Computed values

zircon (ZrSiO₄), F(O), charge 0, spin 1/2, about Cs symmetry, nucleus: Zr with 7 O at 2.06 to 2.28 Å and 1 F at 2.28 Å, 3.91 Å from the atom with the most spin by DD-PBE0 on HSE06 geometries (remark: hardly checked against measurements for such a metal; this charge is never the stable one; the orbital term is left out, and may be large; the isotropic part lacks core polarization) → ⁹¹Zr anisotropic hyperfine coupling constant b (A∥ = a + 2b) 1.16 MHz
ordered Hf₀.₅Zr₀.₅O₂ in Pc, monoclinic, Sc(Hf)–Ga(Hf) center, polar orthorhombic phase, Hf and Zr in alternate (001) planes, charge -1, spin 1/2, about C1 symmetry, nucleus: Zr with 7 O at 2.02 to 2.34 Å, 2.34 Å from the atom with the most spin by DD-PBE0 on HSE06 geometries (remark: this charge is never the stable one; the isotropic part lacks core polarization) → ⁹¹Zr anisotropic hyperfine coupling constant b (A∥ = a + 2b) -0.39 MHz
monoclinic ZrO₂, Se(O), charge +1, spin 1/2, on the O site with 3 Zr at a mean 2.09 Å, about C1 symmetry, nucleus: Zr with 6 O at 2.05 to 2.28 Å and 1 Se at 2.54 Å, 2.54 Å from the atom with the most spin by DD-PBE0 on HSE06 geometries (remark: this charge is never the stable one; the isotropic part lacks core polarization) → ⁹¹Zr anisotropic hyperfine coupling constant b (A∥ = a + 2b) -4.89 MHz
AlN, Zr(Al)–Hf(Al) center, charge +1, spin 1/2, about C1 symmetry, nucleus: Zr with 4 N at 2.04 to 2.10 Å, part of the defect and with the most spin by HSE06 (remark: hardly checked against measurements for such a metal; the orbital term is left out, and may be large; the isotropic part lacks core polarization) → ⁹¹Zr anisotropic hyperfine coupling constant b (A∥ = a + 2b) -27.0 MHz
A-type La₂O₃, Zr(La)–F(O) center, charge -1, spin 1/2, on the O site with 6 La at a mean 2.73 Å, about C1 symmetry, nucleus: Zr with 5 O at 2.05 to 2.20 Å, part of the defect, 4.22 Å from the atom with the most spin by r2SCAN on HSE06 geometries (remark: the cell is far too small for this state; the isotropic part lacks core polarization; in a test radical the isotropic part was over 25% off the all-electron value) → ⁹¹Zr anisotropic hyperfine coupling constant b (A∥ = a + 2b) -1.26 MHz